Computed values

| Formula | Symmetry | System | Method | Result |
|---|---|---|---|---|
| Pb4Mg2Se4TeS | Amm2 | - | MACE-MPA-0 (machine-learned potential) | wavenumber of the lowest-lying optical phonon at the Brillouin zone centre (negative if imaginary) -116.5 1/cm |
| monoclinic Hf1 O4 Si1 | C2 | cell parameters taken from TiSiO₄ | PBEsol | mean nearest-neighbour distance 1.696 Å; mean bond length between the Hf site and its 4 nearest neighbours 1.925 Å |
| tetragonal Bi2 Sr1 V1 | I4/mmm | biaxially strained by -1% in the (001) plane | PBEsol | average DOS within approximately ±0.2 eV of the Fermi level 0.628 states/eV per atom; spin polarization around the Fermi energy 35.79 %; largest local magnetic moment (spin contribution) 2.458 Bohr magnetons; energy relative to the unstrained structure 1.484 meV per atom; ⟨σ_∥⟩ (tension positive) -0.699 GPa |
| monoclinic Mg1 N4 Si2 Zn1 | Pc | -1.2% [010] uniaxial strain | PET-OMat-S (machine-learned potential) | V/N 11 Å³/atom |
| Ga4PAs3 | Amm2 | +3% biaxial strain in the (001) plane | r²SCAN | hole eff. mass (directional harmonic avg.) 0.114 m₀; energy relative to the unstrained structure 15.18 meV per atom; ⟨σ_∥⟩ (tension positive) 3.531 GPa |
| orthorhombic Cd2 Hg3 Se2 Te3 | Imm2 | biaxially strained by -3% in the (001) plane | Stillinger-Weber (force field) | V/N 31 Å³/atom |
| cubic Ca2 H6 Os1 | Fm3̄m | biaxially strained by +2% in the (110) plane | r²SCAN | V/N 11 Å³/atom |
| trigonal Al1 As6 Ga4 In1 | P3m1 | - | SevenNet-l3i5 (machine-learned potential) | V/N 25 Å³/atom |